HSE06 gives B on In's site in bixbyite In2O3 [Ia-3] (C2-symmetric In site, charge +2, B relaxed off the site) a B–O distance (4th nearest O among the neighbors of B and of its original site) of 1.54 Å, a B–O stretching force constant for the 4th nearest O among the neighbors of B and of its initial site of 4.1 eV/Å², a B–O distance (5th nearest O among the neighbors of B and of its original site) of 2.48 Å, a B–O stretching force constant for the 5th nearest O among the neighbors of B and of its initial site of 0.8 eV/Å², a B–O distance (6th nearest O among the neighbors of B and of its original site) of 3.26 Å and a B–O stretching force constant for the 6th nearest O among the neighbors of B and of its initial site of -0.6 eV/Å².